Calculated properties

Bi3AgRhTiCa (P3m1) by r²SCAN -> crystal density 8.77 g/cm^3, energy above the convex hull of competing phases 152 meV atom⁻¹, atomisation energy per atom 3.52 eV per atom, total density of states (TDOS) at EF 0.14 per eV per atom
Be2ZnS3 (Cc) by r2SCAN+rVV10 -> crystal density 3.13 g/cm^3, energy above the convex hull of competing phases 14 meV atom⁻¹, atomisation energy per atom 4.25 eV per atom
Ag4Ca3Si3 (Amm2) by r²SCAN -> crystal density 5.18 g/cm^3, energy above the convex hull of competing phases 92 meV atom⁻¹, atomisation energy per atom 3.49 eV per atom, total density of states (TDOS) at EF 0.34 per eV per atom
UAgSmO5 (P2_1/c) by r²SCAN -> crystal density 7.96 g/cm^3
ZnGaN2 (P3m1) by r²SCAN -> crystal density 5.42 g/cm^3, energy above the convex hull of competing phases 48 meV atom⁻¹, atomisation energy per atom 3.76 eV per atom, total density of states (TDOS) at EF 0.03 per eV per atom
Ir2SiO7 (P222_1) by r2SCAN+rVV10 -> crystal density 7.78 g/cm^3, atomisation energy per atom 5.44 eV per atom, total density of states (TDOS) at EF 0.376 per eV per atom
kesterite ZnAg2SiS4 by r²SCAN -> crystal density 4.37 g/cm^3, energy above the convex hull of competing phases -16 meV atom⁻¹, atomisation energy per atom 3.57 eV per atom [measured: ZnAg2SiS4 (monoclinic, Pc): density = 4.366 g/cm³ (calculated from X-ray cell)]
Ag5Nb3 (P-1) by r²SCAN -> crystal density 9.65 g/cm^3, energy above the convex hull of competing phases 21 meV atom⁻¹, atomisation energy per atom 4.18 eV per atom, total density of states (TDOS) at EF 0.65 per eV per atom
InV2Ta (P6_3/mmc) by r²SCAN -> crystal density 9.29 g/cm^3, energy above the convex hull of competing phases 349 meV atom⁻¹, atomisation energy per atom 4.70 eV per atom
Mo3O5 (C2/c) by r2SCAN+U -> crystal density 6.49 g/cm^3, energy above the convex hull of competing phases 50 meV atom⁻¹
AlMo2N5 (P3m1) by r²SCAN -> crystal density 6.19 g/cm^3, energy above the convex hull of competing phases 89 meV atom⁻¹, atomisation energy per atom 5.50 eV per atom, total density of states (TDOS) at EF 0.05 per eV per atom
Mg2Zn2SiN4 (Pca21) by r²SCAN -> crystal density 4.13 g/cm^3, energy above the convex hull of competing phases 54 meV atom⁻¹, atomisation energy per atom 4.11 eV per atom